a-Ta2O5 (4.7 OH/nm²), reaction O-H* + MoOCl4 → O-MoOCl3* + HCl, at a gas pressure of 10 Pa, in a 1.27 nm² simulation cell | transition-state theory on ωB97M-V//r2SCAN+rVV10 (remark: r2SCAN+rVV10 missed its lab check on sticking probabilities; a lower path may exist; a proton moves first, over the path's highest saddle; includes a surface proton's move; one patch of a glass that a learned potential made; other bonds change too; the slab has a lower form) | log10 of the net rate per site in s⁻¹, ignoring competing reactions (150 °C): 4.2 | log10 of the net rate per site in s⁻¹, ignoring competing reactions (250 °C): 4.2 | log10 of the net rate per site in s⁻¹, ignoring competing reactions (350 °C): 4.1 | log10 of the net rate per site in s⁻¹, ignoring competing reactions (450 °C): 4.1
a-Al2O3 (7.2 OH/nm²), reaction Ru(tmm)(CO)3 → Ru(tmm)(CO)2* + CO (Ru(tmm)(CO)3 = tricarbonyl(trimethylenemethane)ruthenium) at a full inhibitor layer of bis(dimethylamino)dimethylsilane (bound by SiMe2(NMe2)2 + H* → SiC4H12N* + C2H7N; 1.8 per nm²), less one molecule per cell,, at a gas pressure of 10 Pa, in a 1.11 nm² simulation cell | transition-state theory on rev-vdW-DF2//r2SCAN+rVV10 (remark: not checked against measurements; an unconfirmed saddle; one patch of a glass that a learned potential made; the slab has a lower form; with estimated vibrations) | log10 of the net rate per site in s⁻¹, ignoring competing reactions (150 °C): -11.4 | log10 of the net rate per site in s⁻¹, ignoring competing reactions (250 °C): -9.3 | log10 of the net rate per site in s⁻¹, ignoring competing reactions (350 °C): -7.8
bare Mo(110), reaction TaCl5 → TaCl4* + Cl* at a full inhibitor layer of aniline (bound by aniline → C6H6N* + ½ H2; 2.6 per nm²), 1.54 nm² cell, gas at 10 Pa | transition-state theory on rev-vdW-DF2//r2SCAN+rVV10 (remark: not checked against measurements; an unconfirmed saddle; the inhibitors move aside, over an unknown barrier; the product can fall back, so it assumes a further step that takes 1 s; with estimated vibrations) | log10 of the net rate per site in s⁻¹, ignoring competing reactions (250 °C): -13.9 | log10 of the net rate per site in s⁻¹, ignoring competing reactions (400 °C): -13.9 | log10 of the net rate per site in s⁻¹, ignoring competing reactions (550 °C): -13.9
amorphous WO3 surface bearing 4.1 OH groups per square nanometer, a model of the native oxide on W metal, reaction butanal → C4H7O* + H* (as an enolate), at a gas pressure of 10 Pa, in a 1.46 nm² simulation cell | transition-state theory on rev-vdW-DF2//r2SCAN+rVV10 (remark: this method missed its lab check on sticking probabilities; a lower path may exist; one patch of a glass that a learned potential made; the product can fall back, so it assumes a further step that takes 1 s; with estimated vibrations) | log10 of the net rate per site in s⁻¹, ignoring competing reactions (150 °C): -14.2 | log10 of the net rate per site in s⁻¹, ignoring competing reactions (250 °C): -14.3 | log10 of the net rate per site in s⁻¹, ignoring competing reactions (350 °C): -14.4 | log10 of the net rate per site in s⁻¹, ignoring competing reactions (450 °C): -14.4
W(110) (clean surface), reaction HfCp(NMe2)3 → C11H22HfN3* + H* (by C-H scission; HfCp(NMe2)3 = (cyclopentadienyl)tris(dimethylamido)hafnium) at a full inhibitor layer of butanethiol (bound by BuSH → C4H9* + S* + ½ H2; 2.7 per nm²), at a gas pressure of 10 Pa, in a 1.48 nm² simulation cell | transition-state theory on optB88-vdW//r2SCAN+rVV10 (remark: not checked against measurements; an unconfirmed saddle; assumes that the H is carried off; the inhibitors move aside, over an unknown barrier; with estimated vibrations) | log10 of the net rate per site in s⁻¹, ignoring competing reactions (150 °C): -10.7 | log10 of the net rate per site in s⁻¹, ignoring competing reactions (250 °C): -10.1 | log10 of the net rate per site in s⁻¹, ignoring competing reactions (350 °C): -9.6
clean (100) surface of TiN, reaction AlHMe2 → C2H6Al* + H* (by C-H scission, with the H going to the surface's N; AlHMe2 = hydridodimethylaluminium), at a gas pressure of 10 Pa, in a 1.16 nm² simulation cell | transition-state theory on optB88-vdW//r2SCAN+rVV10 (remark: r2SCAN+rVV10 missed its lab check on sticking probabilities; the product can fall back, so it assumes a further step that takes 1 s; with estimated vibrations) | log10 of the net rate per site in s⁻¹, ignoring competing reactions (150 °C): -17.0 | log10 of the net rate per site in s⁻¹, ignoring competing reactions (250 °C): -13.9 | log10 of the net rate per site in s⁻¹, ignoring competing reactions (350 °C): -11.8 | log10 of the net rate per site in s⁻¹, ignoring competing reactions (450 °C): -10.3
Si(100)-(2×1), with one H on each dimer atom, carrying the product of Mo(CO)6 → Mo(CO)5* + CO, reaction Mo(CO)5* + H2 → Mo(CO)4(H2)* + CO, at a gas pressure of 10 Pa, in a 1.18 nm² simulation cell | transition-state theory on optB88-vdW//r2SCAN+rVV10 (remark: not checked against measurements; a lower path may exist; the ligand could probably leave far faster unaided) | log10 of the net rate per site in s⁻¹, ignoring competing reactions (150 °C): -12.9 | log10 of the net rate per site in s⁻¹, ignoring competing reactions (250 °C): -9.5 | log10 of the net rate per site in s⁻¹, ignoring competing reactions (350 °C): -7.1 | log10 of the net rate per site in s⁻¹, ignoring competing reactions (450 °C): -5.4
Cu(111) (clean surface), reaction Ta(NMe2)5 → Ta(NMe2)4* + NMe2* (Ta(NMe2)5 = pentakis(dimethylamido)tantalum) at a full inhibitor layer of acetic acid (bound by AcOH → C2H3O2* + ½ H2; 6.7 per nm²), less one molecule per cell,, at a gas pressure of 10 Pa, in a 1.48 nm² simulation cell | transition-state theory on optB88-vdW//r2SCAN+rVV10 (remark: not checked against measurements; a surface atom is drawn up, over an unknown barrier; no saddle was found; the inhibitors move aside, over an unknown barrier; the product can fall back, so it assumes a further step that takes 1 s; the products lie above the transition state; with estimated vibrations) | log10 of the net rate per site in s⁻¹, ignoring competing reactions (150 °C): -34.2 | log10 of the net rate per site in s⁻¹, ignoring competing reactions (250 °C): -30.6 | log10 of the net rate per site in s⁻¹, ignoring competing reactions (350 °C): -28.1